| Compound | Space group | System | Method | Remark | Result |
|---|---|---|---|---|---|
| β-gallium(III) oxide | - | sulfur substitutional on oxygen, O site of threefold coordination with two octahedrally coordinated Ga neighbors, +2 charge state, S displaced off the site, without scattering by free carriers, defect density 1×10^20 cm^-3 | r²SCAN + T-matrix and Boltzmann transport | this method missed its lab check on dopants that give free carriers; the defect's scattering is probably a little low | mean defect-induced phonon scattering rate at 1.5 THz 4.6 ns⁻¹; mean defect-induced phonon scattering rate at 2 THz 20 ns⁻¹; mean defect-induced phonon scattering rate at 3 THz 88 ns⁻¹; mean defect-induced phonon scattering rate at 4 THz 110 ns⁻¹; mean defect-induced phonon scattering rate at 6 THz 130 ns⁻¹ |
| reaction Ir(CH2CHCHCH2)(Cp)* → Ir(CH2CHCCH2)(Cp)* + H* on Ir(111) precovered with 7.4 O per nm² | - | in-plane cell area 1.61 nm² | harmonic transition-state theory on optB88-vdW//rev-vdW-DF2 | the same calculation in rev-vdW-DF2 missed its lab check on clean surfaces' barriers; may be too fast, as any rise to the separated fragments isn't counted | log10 k_f(200 °C) in s⁻¹ 8.8; log10 k_f(300 °C) in s⁻¹ 9.7; log10 k_f(400 °C) in s⁻¹ 10.3 |
| monoclinic HfO2 | P21/c | La on Hf's site next to La on Hf's site, charge -1, spin 1/2, about C1 symmetry | r²SCAN on HSE06 geometries | this charge is never the stable one | total hafnium spin population -0.03 electrons; total lanthanum spin population 0.01 electrons; total oxygen spin population 1.02 electrons |
| amorphous gallium-zinc oxide (5:1 Ga:Zn) | - | O atom (bonded to 1 Ga and 2 Zn; 3.90 Å from the defect) at interstitial H (charge +1; as a hydroxyl; nearest metals Ga at 2.4 Å, Ga at 2.5 Å, Ga at 2.5 Å, Zn at 3.0 Å and Ga at 3.1 Å) | LAK on r²SCAN geometries | such values missed their lab check; a learned potential made the glass | nuclear quadrupole coupling constant C_Q of ¹⁷O 4.48 MHz |
| pristine Au(111) | - | ordered monolayer of the phosphonic acid C6H2F5O3P (R-PO(OH)2 → RPO3H* + ½ H2, R = pentafluorophenyl), areal density 2.75 nm⁻², 1-molecule supercell | rev-vdW-DF2 | this kind of calculation missed its lab check; without the herringbone reconstruction | molecular layer thickness, taken as the vertical distance from the uncoated surface's top atom to the layer's top atom, H not counted 8.5 angstrom |
| α-quartz silica | - | aluminum-zirconium pair (Al_Si–Zr_Si), charge 0, spin 1/2, about C1 symmetry, nucleus: Si with 4 O at 1.60 to 1.62 Å, 4.78 Å from the atom with the most spin | r²SCAN on HSE06 geometries | HSE06, which gave the structure, may spread the hole too far; the isotropic part lacks core polarization | Si-29 contact hyperfine constant 1.02 MHz; anisotropic ²⁹Si hyperfine constant b (A∥ = a + 2b) -0.12 MHz |
| diamond (carbon) | - | gold on a lattice site, net magnetization 2 μB (q = +1), 3 μB (q = 0) | DD-r²SCAN | the spin is unsure; such values missed their lab check | spectral width of the emission at T = 0 K (e⁻ capture, initial q = +1) 0.17 eV; full width at half maximum of the emission band at 0 K for hole capture at charge 0 0.19 eV |
| amorphous In-Ga-Zn oxide (In:Ga:Zn = 4:1:1) | - | O atom (bonded to 4 In; 3.29 Å from the defect) at interstitial H (charge -1; as a hydroxyl; nearest metals In at 2.6 Å, In at 2.7 Å, In at 2.7 Å, In at 3.0 Å and In at 3.1 Å) | r2SCAN meta-GGA | not checked against measurements; a learned potential made the glass; it may ionize in a larger cell; metals trap two of the electrons, and in HSE06 such forms are almost never as stable as charge +1; without the cell's charged background, about 0.2 eV higher per unit of positive charge; with the core hole its sign may differ | initial-state contribution to the O 1s binding energy shift from the average over O atoms in the defect-free film -0.61 eV; O 1s BE shift (initial state only, same atom, defective minus pristine) -0.02 eV |